DFT results

HISS gives a sheet of ReTe2 a calculated max. energy gap near E_F of 1.668 eV and a calculated gap between the highest occupied and lowest unoccupied levels of 1.668 eV.
BEEF-vdW predicts that Nb substituting for V in VPd2Cu in Fmmm (1 in 8) has a DOS near E_F (about ±0.4 eV) of 0.766 states/eV per atom, a degree of spin polarisation around E_F of 6.77 %, a total magnetic moment per cell of 0.805 Bohr magnetons and a maximum atom-resolved spin moment of 1.566 Bohr magnetons.
HSE06 predicts that Al2Ga3N3P2 in R3m, rhombohedral has a DOS near E_F (about ±0.2 eV) of 0.036 states/eV per atom.
r2SCAN+rVV10 gives a Sr_Rb center in elpasolite CrF6NaRb2 (1/6 substitution) a calculated max. energy gap near E_F of 2.254 eV and a calculated gap between the highest occupied and lowest unoccupied levels of 0.000 eV.
HSE06+D3(BJ) predicts that HfS4Se4Ti2Zr in C2/m, monoclinic (remark: doubtful: the gap is so narrow that the bands may be inverted) has an electron band mass of 0.40 m_0.
r2SCAN predicts that a Sb_Te center in chalcopyrite copper indium telluride (1/16 substitution) has a calculated max. energy gap near E_F of 0.363 eV and a calculated gap between the highest occupied and lowest unoccupied levels of 0.000 eV. In the lab, undoped CuInTe2 (chalcopyrite, I-42d) shows a band gap of 0.95 eV (298 K).
PET-OMAD-S (machine-learned potential) predicts that Sn2Ge3SeTe4 in R3m has a minimum optical phonon frequency ω_min at the Γ point (imaginary modes negative) of 39.01 cm-1.
TPSSh predicts that a Te_P center (site 2 of 2) in KMg2NaP2 in P4mm, tetragonal (1/8 substitution) has a calculated gap between the highest occupied and lowest unoccupied levels of 0.000 eV.
r2SCAN+rVV10 gives a (0 1 0) slab of Pb4S5Sn in C2/m, monoclinic (8.3 Å thick film) a conduction band minimum below the vacuum level of 3.24 eV.
r2SCAN+rVV10 predicts that a Li_Mn center in AlB2-type manganese diboride (1/8 substitution) (remark: not the ground state) has a DOS near E_F (about ±0.4 eV) of 0.290 states/eV per atom, a degree of spin polarisation around E_F of -0.57 %, a total magnetic moment per cell of 14.59 Bohr magnetons and a maximum atom-resolved spin moment of 2.908 Bohr magnetons.
SCAN+rVV10 gives HgB2SnO6 in R-3 an average volume per atom of 10.9 Å^3/atom.
r2SCAN gives the (0001) surface of MnNi3 in R-3m (16.2 Å film) a net magnetic moment μ of 1.45 μB per atom.
r2SCAN predicts that Ge4MoSi4Ti2W in C222, orthorhombic has an average distance from Mo to its 10 nearest neighbors of 2.715 Å.
PET-OMat-S (machine-learned potential) gives the (001) surface of U2RuC2 in I4/mmm (12.3 Å film) a γ_surf of 1.82 J/m^2.
MACE-MPA-0 (machine-learned potential) predicts that NiAu5Cu6 in Cmmm has a minimum optical phonon frequency ω_min at the Γ point (imaginary modes negative) of 57.42 cm-1.
PBEsol predicts that the (010) surface of MgPt2Si2 in C2/m (6.8 Å film) has a γ_surf of 2.12 J/m^2.
r2SCAN gives CoCrIr2 in P4/mmm, tetragonal (remark: doubtful) a density of 15.63 g/cm3, an average nearest-neighbor distance ⟨d_NN⟩ of 2.629 Å, an average distance from Ir to its 12 nearest neighbors of 2.651 Å and an average distance from Co to its 12 nearest neighbors of 2.651 Å.
r2SCAN50 gives a neutral Vac_Cs center (10-fold site) in Cs3H5Pd in P4/mbm, tetragonal (supercell size: 36 atoms) a calculated max. energy gap near E_F of 3.344 eV, a calculated gap between the highest occupied and lowest unoccupied levels of 1.946 eV and a maximum atom-resolved spin moment of 0.194 Bohr magnetons.
r2SCAN predicts that AuNbTi in P4/nmm, tetragonal has a DOS near E_F (about ±0.2 eV) of 0.876 states/eV per atom.
rVV10 gives a sheet of Pt2SSe5V in Cm, monoclinic (2 ML) a cleavage energy of 0.50 J/m^2.
LDA gives a (10-10) slab of ScZn6Zr2 in P6/mmm, hexagonal (6.4 Å thick film) a DOS near E_F (about ±0.2 eV) of 0.965 states/eV per atom.
mBEEF predicts that a Zn_Ga center in F6GaTl in R-3, rhombohedral (1/4 substitution) has a calculated max. energy gap near E_F of 2.980 eV and a calculated gap between the highest occupied and lowest unoccupied levels of 0.000 eV.
HSE06 predicts that a (1 1 0) slab of Al3CuNi4 in P4/mmm, tetragonal (10.2 Å thick film) has a WF of 4.78 eV.
PBEsol gives a (11-20) slab of LaRhSr2 in R3m, rhombohedral (10.4 Å thick film) a γ_surf of 0.56 J/m^2.
PBEsol gives a (0 1 0) slab of brookite titania (9.2 Å thick film) a γ_surf of 1.00 J/m^2. Measurements on TiO2 (brookite, Pbca) find a mean surface energy of 1 J/m² (calorimetry).
PBEsol predicts that a (0 0 1) slab of CaLaSi2 in Cmcm, orthorhombic (16.4 Å thick film) has a calculated VBM–CBM gap of 0.00 eV.
HSE06 predicts that a (1 1 0) slab of Al3Ga2O8 in C2/m, monoclinic (14.5 Å thick film) has a DOS near E_F (about ±0.2 eV) of 0.344 states/eV per atom.
r2SCAN predicts that a (1 1 0) slab of vanadium mononitride in I41md, tetragonal (6.6 Å thick film) has a valence band maximum below the vacuum level of 3.19 eV.
rVV10 gives Cl6ISe6W in P-1, triclinic a DOS near E_F (about ±0.4 eV) of 0.559 states/eV per atom.
GAM predicts that a P_Se center in GaSeZr in P4/nmm, tetragonal (1/8 substitution) has an energy of substitution of 0.17 eV.
optB86b-vdW gives Ta substituting for Al (6-fold site) in Cu2Al3 in P-3m1 (1 in 27) (remark: doubtful: it includes the strain energy of another functional's geometry) an energy of substitution of 1.90 eV.
r2SCAN gives AgCsNa2O2 in Fmmm, orthorhombic an average volume per atom of 18.9 Å^3/atom.